DFT (r2SCAN) predicts that A15 Nb3Ge in Pm-3n (-1% biaxial strain in the (111) plane) (remark: doubtful: the cells may differ in a second way, such as a distortion that only some of them made, so their differences needn't come from the stated change) has an average DOS within approximately ±0.2 eV of the Fermi level of 1.241 states/eV per atom, a strain energy of 1.026 meV atom⁻¹ and an average in-plane stress (tensile positive) of -2.082 GPa. DFT (LDA) predicts that orthorhombic SiCP2 in Pmn21, orthorhombic has an average DOS within approximately ±0.2 eV of the Fermi level of 0.090 states/eV per atom. SOGGA gives hexagonal zirconium monogermanide in P63/mmc, hexagonal (relaxed from the NiAs structure type) an average DOS within approximately ±0.2 eV of the Fermi level of 0.399 states/eV per atom, a ⟨vF⟩ of 3.969 10⁵ m/s and a total energy with respect to the Pnma structure of 333.5 meV atom⁻¹. DFT (PBEsol) gives monoclinic Ni2AgCu2Al5 in C2/m, monoclinic (+2.4% biaxial strain parallel to (010)) an average DOS within approximately ±0.2 eV of the Fermi level of 0.299 states/eV per atom and an average in-plane stress (tensile positive) of 5.113 GPa. rVV10 gives tetragonal MgIn2Ga in I-4m2, tetragonal an average DOS within approximately ±0.2 eV of the Fermi level of 0.388 states/eV per atom and a ⟨vF⟩ of 12.45 10⁵ m/s. DFT (r2SCAN) gives TiHfN2 in R-3m (at 8 GPa) an average DOS within approximately ±0.2 eV of the Fermi level of 0.375 states/eV per atom and a ⟨vF⟩ of 6.716 10⁵ m/s. DFT (r2SCAN) predicts that tetragonal ZrHg2Sb in I-4m2, tetragonal (-2.4% biaxial strain parallel to (001)) has an average DOS within approximately ±0.2 eV of the Fermi level of 0.420 states/eV per atom, a ⟨vF⟩ of 5.070 10⁵ m/s, a strain energy of 13.18 meV atom⁻¹ and an average in-plane stress (tensile positive) of -4.232 GPa. DFT (PBEsol) predicts that tetragonal TaMo8 in I4/mmm, tetragonal (+0.5% biaxial strain parallel to (100)) has an average DOS within approximately ±0.2 eV of the Fermi level of 0.562 states/eV per atom, a strain energy of 1.144 meV atom⁻¹ and an average in-plane stress (tensile positive) of 2.564 GPa. PBEsol+SOC gives tetragonal Nb2MoSi2 in P4/mbm, tetragonal an average DOS within approximately ±0.2 eV of the Fermi level of 0.624 states/eV per atom. DFT (PBEsol) predicts that rhombohedral BaCuF6 in R-3m, rhombohedral (remark: doubtful) has an average DOS within approximately ±0.2 eV of the Fermi level of 0.477 states/eV per atom and a largest local spin magnetic moment μ_spin of 0.500 μ_B. hybrid DFT (HSE06) predicts that orthorhombic NbW2Ge2Si4 in Fmm2, orthorhombic has an average DOS within approximately ±0.2 eV of the Fermi level of 0.239 states/eV per atom. hybrid DFT (HSE06) predicts that NpNi2Ge2 in I4/mmm (remark: not the ground state) has an average DOS within approximately ±0.2 eV of the Fermi level of 0.470 states/eV per atom, an electron spin polarization in an energy window around EF of 1.04 % and a largest local spin magnetic moment μ_spin of 3.313 μ_B. DFT (r2SCAN) gives trigonal Ag4CuIn3 in P3m1, trigonal (+0.8% biaxial strain parallel to (11-20)) an average DOS within approximately ±0.2 eV of the Fermi level of 0.272 states/eV per atom, a strain energy of 0.833 meV atom⁻¹ and an average in-plane stress (tensile positive) of 0.818 GPa. r²SCAN+D3(BJ) predicts that tetragonal Sc5Ag4Al in P4/mmm, tetragonal has an average DOS within approximately ±0.2 eV of the Fermi level of 0.652 states/eV per atom. HSEsol predicts that D019 WCo3 has an average DOS within approximately ±0.2 eV of the Fermi level of 0.223 states/eV per atom, an electron spin polarization in an energy window around EF of -15.60 % and a largest local spin magnetic moment μ_spin of 1.116 μ_B. vdW-DF3-opt2 predicts that tetragonal LaVGeN in P4/nmm, tetragonal (using the LaNiGeN cell parameters) has an average DOS within approximately ±0.2 eV of the Fermi level of 0.551 states/eV per atom. r²SCAN+rVV10 predicts that trigonal NbPtS3Se in P3m1, trigonal has an average DOS within approximately ±0.2 eV of the Fermi level of 0.382 states/eV per atom, a Hill shear modulus of 30.34 GPa, a VRH-averaged elastic modulus E of 74.70 GPa, an elastic stiffness c11 of 168.6 GPa, an elastic stiffness c12 of 46.83 GPa and an elastic stiffness c13 of 18.80 GPa. DFT (r2SCAN) predicts that monoclinic La3AsS in P21/m, monoclinic has an average DOS within approximately ±0.2 eV of the Fermi level of 0.874 states/eV per atom. hybrid DFT (HSE06) gives tetragonal Tl5Sn3 in P4/mmm, tetragonal (remark: doubtful: it relaxed to a cell whose proportions differ from the given one's by over 8%) an average DOS within approximately ±0.2 eV of the Fermi level of 0.413 states/eV per atom. hybrid DFT (HSE06) predicts that Nb3MoAl2B2 in P3m1 has an average DOS within approximately ±0.2 eV of the Fermi level of 0.309 states/eV per atom. DFT (PBEsol) predicts that MgMnFe2N in P4/mmm has an average DOS within approximately ±0.2 eV of the Fermi level of 0.808 states/eV per atom, an electron spin polarization in an energy window around EF of -26.87 %, a largest local spin magnetic moment μ_spin of 1.433 μ_B, an E_MCA (positive: easy axis, negative: easy plane) of -0.022 meV atom⁻¹, a MAE density (easy axis if positive) of -0.327 MJ/m³ and an orbital moment m_orb of the most strongly magnetic element of 0.033 μ_B. DFT (r2SCAN) gives orthorhombic V6WFe in Amm2, orthorhombic (+1% (001) biaxial strain, out-of-plane dimension fixed) an average DOS within approximately ±0.2 eV of the Fermi level of 1.066 states/eV per atom, a strain energy of 3.703 meV atom⁻¹ and an average in-plane stress (tensile positive) of 4.485 GPa. DFT (LDA) gives orthorhombic Na2AgCl in Cmcm, orthorhombic (remark: doubtful: it relaxed to a cell whose proportions differ from the given one's by over 8%) an average DOS within approximately ±0.2 eV of the Fermi level of 0.169 states/eV per atom. HSEsol gives tetragonal La2InO2 in I4/mmm, tetragonal (+1.6% (001) biaxial strain, out-of-plane dimension fixed) an average DOS within approximately ±0.2 eV of the Fermi level of 0.595 states/eV per atom, a strain energy of 5.479 meV atom⁻¹ and an average in-plane stress (tensile positive) of 2.212 GPa.